DFT results

crystal, symmetry, case, theory, n-type DOS effective mass md* at the G₀W₀ level [m_0]
orthorhombic La2TiO5, -, -, "G₀W₀@r2SCAN, with spin-orbit coupling where it matters, at 300 K", 4.88
SrNb6O16, Cm, -, "G₀W₀@r2SCAN, with spin-orbit coupling where it matters, at 300 K", 1.55
monoclinic RbTaO3, -, -, "G₀W₀@r2SCAN, with spin-orbit coupling where it matters, at 300 K", 4.14
beta-Ba2TiO4, -, -, "G₀W₀@r2SCAN, with spin-orbit coupling where it matters, at 300 K", 0.54
Ag2SiP2, I-42d, -, "G₀W₀@r2SCAN, with spin-orbit coupling where it matters, at 300 K", 0.36
BeZnSi2P4, I-4, -, "G₀W₀@r2SCAN, with spin-orbit coupling where it matters, at 300 K", 0.91
HfTeO5, C2/c, "start: r²SCAN, carriers: electrons", "G₀W₀@r2SCAN, with spin-orbit coupling where it matters, at 300 K", 0.62
Ag2In2SeS3, C2, -, "G₀W₀@r2SCAN, with spin-orbit coupling where it matters, at 300 K", 0.14
In4Se3S, P63mc, -, "G₀W₀@r2SCAN, with spin-orbit coupling where it matters, at 300 K", 0.15
Ag2SiO3, P2_12_12_1, -, "G₀W₀@r2SCAN, with spin-orbit coupling where it matters, at 300 K", 0.48
AgInGeSe4, I-4, -, "G₀W₀@r2SCAN, with spin-orbit coupling where it matters, at 300 K", 0.16
Ag2ZnSnTe4, I-4, -, "G₀W₀@r2SCAN, with spin-orbit coupling where it matters, at 300 K", 0.08
SiS, Cmc2_1, -, "G₀W₀@r2SCAN, with spin-orbit coupling where it matters, at 300 K", 0.75
Sr2La2MgTi3O12, P1, -, "G₀W₀@r2SCAN, with spin-orbit coupling where it matters, at 300 K", 2.18
Ag2HgSnTe2S2, C2, "start: r²SCAN, carriers: electrons", "G₀W₀@r2SCAN, with spin-orbit coupling where it matters, at 300 K", 0.09
NbO(AsO4), P4/n, -, "G₀W₀@r2SCAN, with spin-orbit coupling where it matters, at 300 K", 1.27
ordered GeTe0.25Se0.75, R3m, -, "G₀W₀@r2SCAN, with spin-orbit coupling where it matters, at 300 K", 0.32
In2TiO5, Pnma, -, "G₀W₀@r2SCAN, with spin-orbit coupling where it matters, at 300 K", 0.29
BaSrHfZrO6, F-43m, -, "G₀W₀@r2SCAN, with spin-orbit coupling where it matters, at 300 K", 0.88
Ag3AsSe4, Pmn2_1, -, "G₀W₀@r2SCAN, with spin-orbit coupling where it matters, at 300 K", 0.16
Sr2Nb2O7, Cmc21, -, "G₀W₀@r2SCAN, with spin-orbit coupling where it matters, at 300 K", 1.48
rock-salt PbPo, -, -, "G₀W₀@r2SCAN, with spin-orbit coupling where it matters, at 300 K", 0.63
La10MgTi7O30, P3, -, "G₀W₀@r2SCAN, with spin-orbit coupling where it matters, at 300 K", 3.16
Ag2ZnSiSe4, I-4, -, "G₀W₀@r2SCAN, with spin-orbit coupling where it matters, at 300 K", 0.14